Simulation summary

Formula, Symmetry, System, Method, Result
tetragonal Ca3MgSe4, "P4/mmm, #123", -, r2SCAN+rVV10, calculated energy gap 2.44 eV
cubic ThRu3C, "Pm-3m, #221", non-spin-polarized, r²SCAN, theoretical density 12.18 g cm⁻³; E_coh 6.79 eV/atom; density of states at the Fermi level 0.38 per eV per atom
monoclinic Mg5Cd4Bi6, "C2/m, #12", -, r²SCAN, theoretical density 6.77 g cm⁻³; energy above the convex hull of competing phases 63 meV atom⁻¹; E_coh 1.89 eV/atom; density of states at the Fermi level 0.08 per eV per atom
orthorhombic TiVO4, "Cmmm, #65", "double counting: following, kelvin: 600", "PBEsol+DMFT at 600 K, paramagnetic", "Eg (DMFT, paramagnetic) 0.4 eV; largest long-lived local moment along one axis in paramagnetic DMFT 1.0 μB; max. local √⟨m_z²⟩ (DMFT) 1.54 μB"
orthorhombic Mn2OF3, "Cmcm, #63", transition: Curie, r2SCAN+U fit to orders, mean-field Curie temperature from energy mapping 311 K; Weiss temperature θ from a fit to spin-configuration energies 276 K; magnon bandwidth W from a fit to the energies of magnetic configurations 70 meV; spin-wave stiffness D from energy mapping 35 meV Å²
orthorhombic SrPt2Ge, "Cmcm, #63", -, GGA-PBE, volume 21.5 Å³/atom
tetragonal CsCrF3, "P4/mbm, #127", -, GGA-PBE, enthalpy of formation -2.48 eV/atom
orthorhombic CuCoSeCl, "I2_12_12_1, #24", -, r²SCAN, enthalpy of formation -0.42 eV/atom
ZnMnSe2, Pna21, -, r2SCAN+rVV10, maximum altermagnetic spin splitting 0.11 eV; avg. altermagnetic splitting ΔE_avg 0.012 eV; altermagnetic (AM) stabilisation energy ΔE = min(E_non-AM) − min(EAM) 17.4 meV per magnetic atom
tetragonal Mn2Ni5Pd, "I4/mmm, #139", -, r2SCAN+rVV10, max. atomic moment 3.65 μB; magnetization 1.37 T; absolute DOS spin polarization at EF 32 %; energy gain of the FM state over the most stable alternative spin configuration 117 meV per magnetic atom
orthorhombic BaCdSiS4, "I222, #23", -, HSEsol, calculated min. direct gap 3.86 eV; theoretical density 3.75 g cm⁻³; energy above the convex hull of competing phases 41 meV atom⁻¹
rhombohedral NaLuSe2, "R-3m, #166", -, DD-r2SCANH with spin-orbit coupling, calculated energy gap 3.11 eV
rhombohedral Li8Ga3, "R-3m, #166", -, GGA-PBE, theoretical density 2.52 g cm⁻³; energy above the convex hull of competing phases 10 meV atom⁻¹; E_coh 2.13 eV/atom; density of states at the Fermi level 0.39 per eV per atom
Lu2CdSe4, Fd-3m, -, r2SCAN+rVV10, volume 27.2 Å³/atom
triclinic Li3MnCr2O6, "P-1, #2", -, r2SCAN+U, total magnetic moment per atom 0.00 μB/atom
orthorhombic SrMgScF7, "Cmc2_1, #36", -, r2SCAN+rVV10, calculated energy gap 6.79 eV